First-principles data

DFT-r2SCAN gives rhombohedral Pt$_{2}$AlSn$_{4}$ (#166) a L* of 84, an a* coordinate in CIELAB color space of -1, a color parameter b* of -1 and a C* (CIELAB color) of 2.
DFT-r2SCAN gives PrZn2Al2 (I4/mmm) a L* of 79, an a* coordinate in CIELAB color space of 2, a color parameter b* of -3 and a C* (CIELAB color) of 4.
DFT-r2SCAN predicts that monoclinic AuAs$_{2}$Te (#10) has a L* of 90, an a* coordinate in CIELAB color space of 1, a color parameter b* of 1 and a C* (CIELAB color) of 2.
DFT-r2SCAN gives orthorhombic Cu$_{6}$Au$_{5}$Zn (#71) a L* of 85, an a* coordinate in CIELAB color space of 4, a color parameter b* of 12 and a C* (CIELAB color) of 13.